First-principles data

HSE06 predicts that a sheet of MoWS4 has a calculated energy gap of 2.4 eV.
PBEsol+D3(BJ) predicts that Bi4Se3Te3 in P2/m (remark: doubtful: the gap is so narrow that the bands may be crossed or inverted) has a calculated minimum vertical band gap of 0.084 eV.